DFT results

TiV2Ir (Ama2), (110) surface, 3.9 Å film by r²SCAN => mean NN distance 2.282 angstrom, extent of the slab's atomic coordinates along the surface normal 2.693 angstrom, shortest nearest-neighbor distance 2.033 angstrom
Al2PtBa(11-20) slab (#160), 4.4 Å thick by r²SCAN => mean NN distance 2.713 angstrom, extent of the slab's atomic coordinates along the surface normal 3.087 angstrom, shortest nearest-neighbor distance 2.491 angstrom